CeRh2Ge2 (I4/mmm, no. 139), (100) surface plane, film thickness 8.2 Å | LDA+SOC | electronic DOS in a window of about ±0.2 eV centered on the Fermi energy: 2.070 states/eV per atom | maximum local spin moment: 0.482 μB | magnitude of the largest atomic orbital magnetic moment: 0.582 μB
PuPt2Si2 (P4/nmm) | DFT (PBEsol) (remark: not the ground state) | formation energy: -0.99 eV/atom
Pt2Ni3Al5 (P2/m, no. 10) | DFT (PBEsol) | electronic DOS in a window of about ±0.2 eV centered on the Fermi energy: 0.356 states/eV per atom
AgIn5 (P4/mmm, no. 123), substitutional Cd impurity at the In site (site 3 of 3), 1-in-20 replacement | DFT (PBEsol) | substitutional energy: 0.02 eV
ZrNbW2N4 (P-6m2, no. 187), (11-20) surface plane, film thickness 5.9 Å | vdW-DF-cx | electronic DOS in a window of about ±0.2 eV centered on the Fermi energy: 0.600 states/eV per atom
Ta5Mo (Cmmm, no. 65), (010) surface plane, film thickness 6.9 Å | DFT (r2SCAN) | electron work function: 4.87 eV
LaRhGe (P6_3/mmc, no. 194) | MACE-MPA-0 (machine-learned potential) | bulk modulus: 77 GPa
La3YCu4S4Te4 (P1) | DFT (PBEsol) | longitudinal acoustic velocity (polycrystalline average): 4.273 km s⁻¹ | vt (polycrystal): 2.373 km s⁻¹ | ΘD (elastic): 280.2 K